DFT results

* monoclinic VIn31Te16S32 in Cm: r2SCAN+rVV10 (remark: the magnetic order is undecided) magnetic moment per atom 0.03 Bohr magnetons per atom
* rhombohedral Sc4Sr3O9 in R3: r2SCANh magnetic moment per atom 0.00 Bohr magnetons per atom
* α-MoNa2O4: r2SCAN+rVV10 magnetic moment per atom 0.00 Bohr magnetons per atom
* orthorhombic Co2FeB in Pnma: r²SCAN magnetic moment per atom 1.39 Bohr magnetons per atom
* Zn7Ni8CoO16 in R-3m: r2SCAN+U (remark: the magnetic order is undecided) magnetic moment per atom 0.03 Bohr magnetons per atom
* monoclinic Ti11HfLa24O60 in Pm: r²SCAN magnetic moment per atom 0.00 Bohr magnetons per atom
* monoclinic NiTa2Se7 in C2/m: r2SCAN+rVV10 magnetic moment per atom 0.00 Bohr magnetons per atom
* tetragonal BeAg2GeS4 in I-42m: HSE magnetic moment per atom 0.00 Bohr magnetons per atom
* TiNb3O6 in R-3: HSE magnetic moment per atom 0.00 Bohr magnetons per atom
* monoclinic IrHf15Ge16 in Cm: GGA-PBEsol magnetic moment per atom 0.00 Bohr magnetons per atom
* rhombohedral Al2Cr5C3 in R-3m: r²SCAN magnetic moment per atom 0.00 Bohr magnetons per atom
* Cd4BeTe5 in I-4: r²SCAN magnetic moment per atom 0.00 Bohr magnetons per atom
* Sr8P5F in P1: r2SCAN+rVV10 magnetic moment per atom 0.00 Bohr magnetons per atom
* monoclinic Sn5Se7 in C2/m: r2SCAN+rVV10 magnetic moment per atom 0.00 Bohr magnetons per atom
* hexagonal Ti2Zr3Si3 in P6_3/mcm: r²SCAN magnetic moment per atom 0.00 Bohr magnetons per atom
* monoclinic PtNb4 in C2/m: r²SCAN magnetic moment per atom 0.00 Bohr magnetons per atom